First-principles data

We ran r²SCAN on the (131) surface of PrRhSi2 [Cmcm] and found that its electron work function is 3.8 eV. We ran the study of a defect (r2SCAN+rVV10, against HSE06's band edges) on an interstitial hydrogen atom (H(i)) in rhombohedral GeAs2Se4 [R-3m, rhombohedral] and found that its mid-gap defect formation energy in the most favourable chemical-potential limit is 0.91 eV. We ran r2SCAN+rVV10 on monoclinic Na2TiTe3 [C2/m, monoclinic] and found that its total magnetic moment per atom is 0.0 Bohr magnetons per atom. When As3TeSe6 [P21/m] is calculated with r2SCAN+rVV10, the calculated density is 5.39 g cm⁻³, the energy above the convex hull of competing phases is 80 meV per atom, the cohesive energy per atom is 2.82 eV per atom and the Fermi-level density of states is 0.16 per eV per atom. When the (100) surface of Zr2Ta3Si4 [P21/c] is calculated with r²SCAN, the electron work function is 4.7 eV. We ran r²SCAN on interstitial Ni in HfNb5C6 [C2/m] and found that its binding energy for single-Ni insertion is -3.19 eV, its lattice volume expansion due to a single nickel interstitial is 15.5 Å³ and its change in total magnetic moment of the cell on adding one Ni atom is 0.00 μB. We ran r2SCAN+U on rhombohedral bismuth iron oxide(11-20) (on: cation) and found that its E_ads (CO, metal/metalloid ion site) is -0.43 eV. We ran HSE06 on Ba3SiO5 [I4/mcm] and found that its formation energy is -3.0 eV per atom.